LaCuAl2Ga (space group I4mm), -1.5% biaxial strain in the (001) plane / MACE-MPA-0 (machine-learned potential) (remark: without LO-TO splitting) / highest-frequency Γ mode without LO–TO splitting 283 cm-1
Ca2VO3 (space group No. 71) / BLYP (remark: doubtful) / directionally averaged hole effective mass (harmonic mean) 4.338 m₀
KBa2BiO5 (space group No. 71) / evGW@r2SCAN / calculated Eg (direct) 3.770 eV
MgSc2GeO6 (space group No. 164), -1.6% biaxial strain in the (0001) plane / PBEsol / E_strained − E_unstrained 3.416 meV/atom / avg. in-plane stress (+ = tension) -2.932 GPa
NaMgIrH6 (space group No. 216) / r2SCAN / a-axis lattice constant 6.820 Å / crystal density 5.142 g/cm^3 / average nearest-neighbor distance 1.825 Å
ScCo4Zn (space group F-43m), +3% uniaxial strain along [111] / PBEsol / electronic DOS in a window of about ±0.2 eV centered on the Fermi energy 1.256 states/eV per atom / spin polarisation of the electronic states near the Fermi level -64.15 % / largest on-site spin moment 1.292 μ_B / E_strained − E_unstrained 5.722 meV/atom / uniaxial stress (tension positive) 5.172 GPa
KLaSTe (space group No. 160) / r2SCAN / a-axis lattice constant 4.480 Å / lattice parameter c 23.36 Å / crystal density 4.143 g/cm^3 / average nearest-neighbor distance 3.116 Å
CaSbO2Cl (space group No. 11) / SOGGA11-X / calculated Eg (direct) 6.605 eV